First-principles data

With PET-OMAD-S (machine-learned potential), we obtain for the (111) facet of Cu3Au-type Ir3Nb (thickness t = 4.5 Å) a surface energy of 2.5 J/m2.
Calculations on the (010) facet of monoclinic ordered AlP0.5Sb0.5 in #8 (thickness t = 4.1 Å) with DFT-PBE yield a surface energy of 0.5 J/m2.
Calculations on the (11-20) facet of rhombohedral SnGeSeTe in #160 (thickness t = 8.3 Å) with DFT (LDA) yield a surface energy of 0.4 J/m2.
Calculations on the (110) facet of tetragonal AuPtTi2 in #123 (thickness t = 4.0 Å) with WC (remark: doubtful: it includes the strain energy of another functional's geometry) yield a surface energy of 2.2 J/m2.
With revPBE, we obtain for the (100) facet of PbFCl-type SrFBr (thickness t = 10.5 Å) (remark: doubtful: it includes the strain energy of another functional's geometry) a surface energy of 0.3 J/m2.
With DFT-PBEsol, we obtain for the (11-20) facet of WC-type NbN (thickness t = 10.4 Å) (remark: doubtful: it includes the strain energy of another functional's geometry) a surface energy of 3.2 J/m2.
With DFT-PBEsol, we obtain for the (0001) surface of Mn3Pt in P63/mmc (5.9 Å film) (remark: doubtful: it includes the strain energy of another functional's geometry) a surface energy of 3.1 J/m2.
Calculations on the (110) facet of B1 ScP (thickness t = 11.3 Å) with DFT (LDA) (remark: doubtful: it includes the strain energy of another functional's geometry) yield a surface energy of 1.8 J/m2.